DFT results

- oxygen interstitial defect in a-In-Zn-O, In/Zn = 1/2, at a site where it rests at charge 0 as a peroxide ion, with O bonded to Zn at 1.97 Å, Zn at 2.08 Å, and O bonded to In at 2.13 Å, In at 2.23 Å, Zn at 2.42 Å: r²SCAN (remark: a learned potential made the glass; not checked against measurements, and a related check on crystals missed; a single hole may be bound too weakly; one site in one model) (0/-) charge transition level below the CBM 0.26 eV, (-/2-) charge transition level below the CBM 0.27 eV, (0/-) charge transition level above the VBM 0.71 eV, (-/2-) charge transition level above the VBM 0.70 eV
- gaseous RhBr2, name: rhodium dibromide: ωB97X-D3(BJ) Hirshfeld charge on Rh 0.44 e, Hirshfeld charge on each Br atom -0.22 e, Hirshfeld spin population on the Rh atom 2.38, Hirshfeld spin population ρ_spin of each Br 0.31
- rock-salt TaC (space group Fm-3m), vanadium (V, which isn't a vacancy) on Ta's site: r²SCAN (remark: not checked against measurements) one third of the trace of the isotropic elastic dipole tensor, Tr(P)/3 (positive if the defect expands the lattice) -5.4 eV
- the gas-phase reaction Co(CO)3(NO) → Co(CO)2(NO) + CO: RPBE//PBE0-D3(BJ) (remark: the same calculation in ωB97M-V missed its lab check) enthalpy of reaction at 298 K 142.3 kJ/mol